Calculated properties

Formula	Symmetry	Functional	Result
RbCuCl2	R-3m, rhombohedral	DFT-HSE06	computed band-gap energy 4.82 eV
ScInGe	Cmcm, orthorhombic	DFT-r2SCAN	free-carrier plasma frequency 3.78 eV; square root of the mean-square Fermi velocity 5.85 ×10⁵ m/s; electrical resistivity times electron MFP 21.8 ×10⁻¹⁶ Ω m²; lowest free-carrier plasma energy 3.46 eV; max. plasma freq. 4.34 eV; ρ × λ (best axis) 15.6 ×10⁻¹⁶ Ω m²
Sc3AlN2	P6_3/mmc, hexagonal	DFT-r2SCAN	volume-specific absorption cross-section σ_abs/V of a small sphere in H₂O (400–700 nm) 23 μm²/μm³; volume-specific absorption cross-section σ_abs/V of a small sphere in H₂O (700–1350 nm) 8.6 μm²/μm³
NaPr(SeO4)2	P-1, triclinic	DFT-r2SCAN	B0 57 GPa